Computed values

With PBEsol0, we obtain for AlAsGa3P3 [Amm2] a computed band gap Eg of 2.57 eV. With RPBE, we obtain for the (010) facet of GeNiPdSi [Pmc21] (17.7 Å film) a work function of 3.98 eV. With PW91, we obtain for Ir2O7Sr3 [Ccce] (remark: doubtful) an electronic density of states near the Fermi level (within about 0.4 eV) of 0.520 states/eV per atom. With HSEsol, we obtain for a P_Se center in a sheet of MoSe2 (1 in 24) a VBM depth below vacuum of 5.75 eV. With PET-OMat-S (machine-learned potential), we obtain for the (11-20) surface of MgHgZn2S4 [P3m1] (3.9 Å film) an E_surf of 0.26 J m-2. Calculations on SSeSn [P3m1] with LDA (VWN) yield a computed direct band gap of 0.731 eV. With DFT (PBE), we obtain for tetragonal MoO2 an electronic density of states near the Fermi level (within about 0.2 eV) of 0.307 states/eV per atom, a spin polarisation in the vicinity of the Fermi level of 69.40 % and a maximum local spin moment of 1.757 μB. Calculations on ordered Al0.25In0.75As [P-43m] with PBE0 (remark: doubtful: it includes the strain energy of another functional's geometry) yield an E_mix (ref. InAs and AlAs, both F-43m) of 8.956 meV per atom. With DFT-LDA, we obtain for the (010) facet of Nb2Se3 [P21/m] (6.9 Å film) a work function of 5.14 eV. Calculations on the (11-20) facet of ordered Sc0.5Al0.5N [P3m1] (10.0 Å film) with HSE06 hybrid DFT yield a computed band gap Eg of 3.19 eV. Calculations on the (010) facet of CoFe [Cmmm] (8.0 Å film) with DFT-LDA yield an electronic density of states near the Fermi level (within about 0.2 eV) of 1.157 states/eV per atom, a spin polarisation in the vicinity of the Fermi level of -62.84 % and a maximum local spin moment of 2.711 μB. With DFT-LDA, we obtain for ordered SnS0.5Se1.5 [C2/m] an E_form of -0.36 eV/atom. Experiment gives bulk MgO3Si (enstatite, Pbca) a band gap of 8.8 eV (300 K, normal-incidence specular reflectance). With PBE+D3(BJ), we obtain for the (001) facet of MgO3Si [C2/m] (5.6 Å film) a computed direct band gap of 2.644 eV. With vdW-DF-C09, we obtain for the (100) facet of AsGa3P2 [I-4m2] (7.8 Å film) a VBM depth below vacuum of 5.09 eV. With r2SCAN meta-GGA, we obtain for a Pd_Rh center (next to 6 Rh and 6 Ti) in Rh5Ti3 [Pbam] (10% Pd) (remark: doubtful: the average over energy may be far from the value at the Fermi level itself, and can even change the other way) an electronic density of states near the Fermi level (within about 0.4 eV) of 0.485 states/eV per atom. Calculations on C3HfNZr3 [Amm2] with PET-MAD-S 1.6 (machine-learned potential) yield a B0 of 216 GPa. Calculations on Hf2SSe5Zr [P3m1] with PBE+D3(BJ) yield a lattice constant a of 3.707 angstrom and a lattice parameter c of 18.06 angstrom. Calculations on the (001) facet of BiSb [P2/m] (6.4 Å film) with PBE+D3(BJ) (remark: doubtful: it includes the strain energy of another functional's geometry) yield an E_surf of 0.48 J m-2. Calculations on AsGa2In2P3 [Pm] with PBE+D3 yield an E_mix (ref. InGaP2 and InGaAs2, both Pmc21) of 1.471 meV per atom. With SevenNet-l3i5 (machine-learned potential), we obtain for PdNiGe2 [Pmc21] a volume per atom of 15.1 Å^3/atom. With MACE-MPA-0 (machine-learned potential), we obtain for Sn2SiGe7C10 [C2] a longitudinal sound velocity vl (polycrystalline) of 7.341 km s⁻¹, a polycrystalline transverse sound velocity of 4.134 km s⁻¹ and a θD^el of 584.6 K. With HSE06@PBE, we obtain for a sheet of In4Te2SeS [Pm] (2 layers) (remark: doubtful) a VBM depth below vacuum of 5.61 eV. Calculations on AsIn2SbSeTe5 [Pm] with DFT-LDA (remark: doubtful) yield an electronic density of states near the Fermi level (within about 0.4 eV) of 0.261 states/eV per atom. Calculations on CdH4MgO4 [C2/m] with PBE+D3(BJ) yield a CBM effective mass of 0.37 m_e.